First-principles data

| formula | space group | case | functional | remark | result |
|---|---|---|---|---|---|
| C<sub>2</sub>H<sub>6</sub> adsorbed on amorphous HfO<sub>2</sub> with 6.7 F per nm² | - | not dissociated, surface concentration 0.84E14 cm-2 | HSE06-D3//r2SCAN+rVV10 | not checked against measurements; one small patch, and a learned potential made the glass; the surface is metastable, as it has a lower form | adsorption energy, defined as E(adsorbate/surface) − E(surface) − E(free adsorbate) -0.52 eV |
| amorphous Ga-Zn oxide (Ga:Zn = 1:5) | - | Zn atom (bonded to 4 O; 2.81 Å from the defect) at an O vacancy (charge +2; the missing O was bonded to 1 Ga and 2 Zn; nearest metals Zn at 2.0 Å, Zn at 2.7 Å, Ga at 2.7 Å, Zn at 2.8 Å and Zn at 3.0 Å) | LAK on r2SCAN geometries | such values missed their lab check; a learned potential made the glass; includes a lasting rearrangement of the glass | C_Q(⁶⁷Zn) -23.0 MHz |
| lone zirconium atom on a free-standing one-layer 1T-ZrS<sub>2</sub> membrane with two S vacancies, one in each face and as near each other as possible | - | - | rev-vdW-DF2 on r2SCAN+rVV10 geometries | the same calculation in r2SCAN+rVV10 missed its lab check; the empty opening is metastable | adsorption energy at the most stable site, relative to the isolated atom (positive = bound) 6.73 eV; transition-state energy for penetration relative to the free atom -4.46 eV; ΔE at the most stable site, relative to an adatom on the defect-free sheet -0.76 eV; transition-state energy for passing through the sheet, relative to an adatom on the pristine sheet 1.50 eV |
| diamond cubic Si | #227 | O<sub>i</sub>–Zn<sub>Si</sub> center, spin state with total moment 1 μB for defect charge -1 and 0 μB for defect charge -2 | HISS | the pair isn't bound at some charges | ΔQ in the one-dimensional configuration coordinate diagram (-1/-2) 3.93 amu^½ Å; largest atomic displacement between the -1 and -2 charge states 0.76 angstrom |
| cubic diamond (C) | - | point defect Na<sub>C</sub>, charge -1, spin 1, about C2v symmetry, nucleus: C with 4 C at 1.54 to 1.56 Å, 2.56 Å from the atom with the most spin, mean of 2 alike | PBEsol on HSE06 geometries | not a gapped ground state in this method | carbon-13 contact hyperfine coupling 2.64 MHz; ¹³C anisotropic hyperfine parameter b (A∥ = a + 2b) -0.57 MHz; local spin population from Voronoi analysis 0.011 electrons |
| amorphous oxide with a metal composition of In:Ga:Zn = 2:1:3 | - | O atom (bonded to 2 Ga and 1 Zn at 1.84 to 2.15 Å), quenched structure 3, no defects | r2SCAN with semicore states | such values missed their lab check; a learned potential made the glass | ¹⁷O NMR quadrupolar coupling parameter C_Q -4.30 MHz |
| Ir | #225 | (111) cleavage through a layer of substitutional Zn on Ir sites, Γ_Zn = 3.91 nm⁻² (1 per 4 primitive 2D cells), cell charge q = 0, cut between atomic planes spaced by 2.22 Å, post-cleavage state with Zn on the geometry-optimized surface | r2SCAN | - | vacuum work function (of the face with Zn) 5.28 eV |
| amorphous oxide with a metal composition of In:Ga:Zn = 3:2:1 | - | O atom (neighbours In at 2.03 Å (which has 5 O), In at 2.07 Å (6 O), In at 2.09 Å (5 O)), defect-free quenched configuration #1, spectral broadening 1 eV, measured ZnO peak used as the energy calibration standard | r2SCAN with half a core hole | such values missed their lab check; a learned potential made the glass | onset energy of the oxygen K-edge NEXAFS spectrum at the 0.25 Mb level 530.58 eV; intensity-weighted mean energy of the O K-edge absorption (528–548 eV) 538.62 eV; O K-edge XANES peak energy (peak 1 of 3) 532.9 eV; O K-edge XAS peak position (peak 2 of 3) 537.8 eV; energy position of peak 3 of 3 in the O K-edge absorption spectrum 540.8 eV |
| wurtzite AlN | P63mc | Hf on Al's site next to a vacancy of Al, charge -1, spin 1/2, about C1 symmetry, nucleus: N with 4 Al at 1.88 to 1.90 Å, 2.89 Å from the atom with the most spin | r2SCAN on HSE06 geometries | - | e²Qq/h (¹⁴N) -0.05 MHz; local spin population from Voronoi analysis 0.035 electrons |
| an O vacancy holding one H in amorphous In-Ga-Mg oxide (In:Ga:Mg = 1:1:1) | - | charge +1, with H bonded to In at 1.92 Å, Mg at 2.19 Å, In at 2.29 Å, and 2.63 Å from the nearest O | r2SCAN | a learned potential made the glass; this method's wavenumbers just missed their lab check | highest harmonic wavenumber of H 1204 cm-1; Q<sub>B</sub>(H) -0.56 e |
| rocksalt MgO | - | point defect O<sub>i</sub>, spin state with total moment 1 μB for defect charge +1 and 0 μB for defect charge 0 | HISS | such values missed their lab check | emission linewidth at 0 K for electron capture by the +1 charge state 0.71 eV |
| amorphous oxide with a metal composition of In:Ga:Zn = 1:3:2 | - | O atom (bonded to 1 In and 2 Ga; 2.62 Å from the defect) at interstitial H (charge -1; as H on metal; nearest metals Ga at 1.6 Å, Zn at 1.8 Å, Ga at 3.1 Å, In at 3.2 Å and Ga at 3.3 Å) | LAK on r2SCAN geometries | such values missed their lab check; a learned potential made the glass; usually not the lowest form at this charge | ¹⁷O NMR quadrupolar coupling parameter C_Q 4.63 MHz |
| α-cristobalite SiO<sub>2</sub>(101) with a single-silanol density of 4.9 nm⁻² | - | band of the C-C stretch of CH3 bonded to C (mixed with the rock of CH3 bonded to C; the higher in wavenumber of 2 such; one mode per cell) at the reacting site after the step O-HfCl3* + iPrOH → O-HfCl2(OiPr)* + HCl (earlier: HfCl4 binds at O-H and loses Cl as HCl), cell covering 1.6 square nanometres | PBEsol | another conformer than in r2SCAN+rVV10; the product may have lower forms | d<sub>avg</sub> of the bonds involved in the stretching mode 1.517 angstrom |
| amorphous HfO2 between TiN(001) electrodes | - | O atom (bonded to 3 Hf at 1.97 to 2.28 Å; 2.5 Å from the defect's centre; 4.2 Å into the amorphous HfO2 from the electrode's outer plane) at an O vacancy (2.2 Å into the amorphous HfO2 from the electrode's outer plane) in a stack | r2SCAN ΔSCF | atoms' shifts narrowly missed their lab check; one small model of the interface; the stack has a lower, rebuilt form; includes a wider rearrangement of the stack; atoms move off their sites | O 1s BE shift vs. the same atom without the defect -0.02 eV |
| clean (10-10) surface of InN | - | neutral Y atom on In's site, cell cross-section 1.61 nm² parallel to the surface | RPBE//r2SCAN+rVV10 | r2SCAN+rVV10 missed its lab check | segregation energy from the 6th layer to the outermost layer, negative when segregation is favoured -0.25 eV; total-energy difference E<sub>2nd</sub> layer − E<sub>6th</sub> layer -0.04 eV; E(layer 3) − E(layer 6) 0.00 eV; segregation energy from layer 6 to layer 4, negative if favorable 0.01 eV |
| gas-phase reaction CH2CCHNH2 → CHCCHNH + H2 | - | - | CCSD(T)//PBE0-D3(BJ) | the same calculation in ωB97M-V missed its lab check on main-group barriers | single-step activation enthalpy at 298 K 291.4 kJ mol⁻¹ |